Computed values

Calculations on the reaction Rh(acac)(CO)₂* → Rh(CH₃C(O)CHC(CH₂)O)(CO)₂* + H* on Rh(211) precovered with 11.2 B per nm² (1.78 nm² cell, acac: acetylacetonate) with RPBE//rev-vdW-DF2 yield a TS energy vs. gas-phase reactant of -0.29 eV.

With RPBE//rev-vdW-DF2, we obtain for the reaction Ru(CH2CHCHCH2)(PhEt)* → Ru(CH2CHCHCH2)* + PhEt* on Ru(10-15) precovered with 5.9 NH per nm² (1.69 nm² cell, PhEt: ethylbenzene) (remark: the barrier may be far too high, as the path may not begin at the reactant's lowest pose; the layer rearranges into a higher form than its reference, and a lower one may exist; the search may have missed a lower arrangement of the layer) a TS energy vs. gas-phase reactant of 0.82 eV.

With r2SCAN+rVV10//rev-vdW-DF2, we obtain for the reaction Ni(Me-amd)2* → Ni(CH3NC(CH3)NCH2)(Me-amd)* + H* on Ni/Si-terminated NiSi(111) precovered with 2.6 Si per nm² (1.54 nm² cell, Me-amd: N,N'-dimethylacetamidinate) (remark: the same calculation in rev-vdW-DF2 missed its lab check on clean surfaces' barriers; the saddle has no imaginary mode on a rigid slab; DFT didn't follow the whole path) a TS energy vs. gas-phase reactant of -1.46 eV.

Calculations on the elementary step H₂O* → OH* + H* on EtCp-covered Ir(211) (1.6 EtCp nm⁻²) (1.82 nm² cell) with optB88-vdW//rev-vdW-DF2 (remark: the same calculation in rev-vdW-DF2 missed its lab check on clean surfaces' barriers; any barrier to entering the layer is left out) yield a TS energy vs. gas-phase reactant of -0.12 eV.